DFT results

Calculations on Zr2SnPt in Amm2 ((1,1) superlattice) with HSE12s yield a computed band-gap energy of 0.00 eV.

With HSE06, we obtain for Zr2PtCo3Si2Ge2 in Pm ((2,2) superlattice) a computed band-gap energy of 0.00 eV.